Computed values

- Rb$_{6}$H$_{4}$IBr (C2/m, no. 12): PBEsol (remark: doubtful) hole effective mass (harmonic mean over directions) 1.806 m₀
- ordered NaTlSe$_{2.5}$S$_{0.5}$ (Cm, no. 8): LDA hole effective mass (harmonic mean over directions) 0.532 m₀
- Sr$_{2}$LaAgF$_{8}$ (I4/mmm, no. 139): r2SCAN (remark: doubtful) hole effective mass (harmonic mean over directions) 7.483 m₀
- SrCaNI (P6$_{3}$mc, no. 186): PBEsol (remark: doubtful) hole effective mass (harmonic mean over directions) 5.945 m₀
- CdSiS$_{3}$ (R-3, no. 148): r2SCAN+D3(BJ)-ATM hole effective mass (harmonic mean over directions) 0.657 m₀
- Mg$_{5}$ZnTe$_{6}$ (P31m, no. 157): TASK hole effective mass (harmonic mean over directions) 0.549 m₀
- MgCd$_{4}$ZnSe$_{6}$ (P3m1, no. 156): TASK hole effective mass (harmonic mean over directions) 0.457 m₀
- ordered RbMg$_{0.5}$Cd$_{0.5}$F$_{3}$ (Fm-3m, no. 225): PBEsol (remark: doubtful) hole effective mass (harmonic mean over directions) 6.743 m₀
- BaSr2Sb2 (P-3m1): vdW-DF3-opt1 hole effective mass (harmonic mean over directions) 0.255 m₀, VRH shear modulus G 14.79 GPa, E$_{Hill}$ 38.07 GPa, c$_{11}$ 59.59 GPa, c$_{12}$ 24.31 GPa
- KYF$_{4}$ (P4/mmm, no. 123): TASK (remark: doubtful) hole effective mass (harmonic mean over directions) 2.643 m₀
- ordered P$_{2}$Se$_{0.5}$S$_{0.5}$ (P-1, no. 2): vdW-DF3-opt2 (remark: doubtful: the gap is so narrow that the bands may be inverted) hole effective mass (harmonic mean over directions) 0.355 m₀
- SrMgOTe (P63mc): vdW-DF2 hole effective mass (harmonic mean over directions) 0.505 m₀, VRH shear modulus G 23.05 GPa, E$_{Hill}$ 58.70 GPa, c$_{11}$ 76.35 GPa, c$_{12}$ 31.33 GPa